Simulation summary

crystal, space group, method, remark, E_f [eV atom⁻¹]
Pb3HgS4, P4/mmm, MS-B86bl, -, -0.3
Ti₈V intermetallic, #139, r2SCAN meta-GGA, doubtful: it includes the strain energy of another functional's geometry, 0.1
YIn₄ intermetallic, #11, HSE06 hybrid DFT, -, -0.4
CrPt6In, P4/mmm, DFT-LDA, doubtful: it includes the strain energy of another functional's geometry, -0.3